{"formula": "reaction RhCp(CO)2* + O* → Rh(CO)2* + cyclo[CH(O)CHCHCHCH]* on Rh(111)", "xc": "harmonic transition-state theory on rev-vdW-DF2", "remark": "this method missed its lab check on barriers; only an estimate, as no saddle converged", "log10(kf/s⁻¹) at 200 °C, per site at unit coverages": -7.0, "log10(kf/s⁻¹) at 300 °C, per site at unit coverages": -3.6, "log10(kf/s⁻¹) at 400 °C, per site at unit coverages": -1.2, "log10 kb (s⁻¹ per site, unit coverages) at 300 °C": -1.1}
{"formula": "3C-SiC", "case": "interstitial Pd (Pd_i) diffusion, path: the lowest for long-range travel, charge 0", "xc": "HSE06", "remark": "a rival form or path lies close; not checked against measurements", "activation volume for migration (positive when the barrier increases with pressure) [Å3]": 2.9, "dE_m/dε for in-plane biaxial strain, (001) plane (ε > 0 in tension, min. over orientations) [meV/%]": -82, "maximum ∂Em/∂ε_biax over orientations, (001) plane, tensile strain positive [meV/%]": -43, "smallest signed change in migration barrier per unit tensile strain over all orientations, uniaxial stress along [110] [meV/%]": -171, "(∂Em/∂ε)_max over orientations, uniaxial stress along [110], tension positive [meV/%]": 84}